1. Ga$_2$Sc$_2$YN$_5$ (#160): DFT-r2SCAN formation energy from the elements -1.29 eV/atom
2. Pb$_3$SeO$_6$ (#148): DFT-r2SCAN formation energy from the elements -1.04 eV/atom
3. C$_5$H$_3$I$_2$N (#42): BEEF-vdW formation energy from the elements 0.03 eV/atom
4. ordered In$_{0.2}$Al$_{0.8}$Sb (#44): OFR2 (remark: doubtful: it includes the strain energy of another functional's geometry) formation energy from the elements -0.21 eV/atom
5. Sc$_5$SbBi$_4$ (#71): PET-OMat-S (machine-learned potential) formation energy from the elements -0.70 eV/atom
6. W$_5$Ti$_4$ (#164): MS-B86bl formation energy from the elements 0.03 eV/atom
7. Y$_3$Si (#166): PET-OMat-S (machine-learned potential) formation energy from the elements -0.17 eV/atom
8. CdPb$_2$NSb (#123): DFT-HSE06 (remark: doubtful: it includes the strain energy of another functional's geometry) formation energy from the elements 0.41 eV/atom